crystal & space group & system & functional & remark & ΔE relative to the P3m1 ordered structure (20% unlike pairs) [meV atom⁻¹] \\
\hline
trigonal TiWSi$_{2}$C$_{4}$ & P3m1, no. 156 & P3m1 order with 40% unlike pairs & GGA-PBEsol & - & 59.24 \\
trigonal WHfSi$_{2}$C$_{4}$ & P3m1, no. 156 & P3m1 order with 30% unlike pairs & vdW-DF2 & doubtful: it includes the strain energy of another functional's geometry & 24.80 \\
trigonal MoW$_{2}$SiC$_{4}$ & P3m1, no. 156 & P3m1 order with 10% unlike pairs & LDA & doubtful: it includes the strain energy of another functional's geometry & -36.10 \\
trigonal MoTaSi$_{2}$C$_{4}$ & P3m1, no. 156 & P3m1 order with 10% unlike pairs & OFR2 & doubtful: it includes the strain energy of another functional's geometry & 10.07 \\
MgCd2HgTe4 & P3m1 & P3m1 order with 30% unlike pairs & r²SCAN & - & -0.570 \\
trigonal ZnCdMg$_{2}$S$_{4}$ & P3m1, no. 156 & P3m1 order with 40% unlike pairs & r²SCAN & - & 0.603 \\
trigonal Hg$_{4}$MgS$_{5}$ & P3m1, no. 156 & P3m1 order with 10% unlike pairs & GGA-PBEsol & - & -1.151 \\
trigonal TiTa$_{2}$Si$_{2}$C$_{5}$ & P3m1, no. 156 & P3m1 order with 10% unlike pairs & PET-OMAD-S (machine-learned potential) & - & 21.33 \\
trigonal Hg$_{2}$CdMgSe$_{4}$ & P3m1, no. 156 & P3m1 order with 30% unlike pairs & SCAN+rVV10 & doubtful: it includes the strain energy of another functional's geometry & 2.041 \\
trigonal Mo$_{2}$NbSiC$_{4}$ & P3m1, no. 156 & P3m1 order with 10% unlike pairs & mBEEF & doubtful: it includes the strain energy of another functional's geometry & 9.609 \\
Hf2ZrSiC4 & P3m1 & P3m1 order with 40% unlike pairs & rSCAN & doubtful: it includes the strain energy of another functional's geometry & 1.625 \\
trigonal Y$_{2}$H$_{2}$BrI$_{3}$ & P$\bar{3}$m1, no. 164 & P-3m1 order with 5% unlike pairs & PET-OMAD-S (machine-learned potential) & doubtful: it includes the strain energy of another functional's geometry & 0.171 \\